| compound | space group | method | cell volume per atom [Å³ per atom] |
|---|---|---|---|
| Cr2ThO6 | C2/m | r²SCAN | 12 |